Formula & Space group & Theory & m$_e$* [m_0] \\
\hline
rhombohedral HfZrTiS6 & No. 146 & rVV10 & 0.70 \\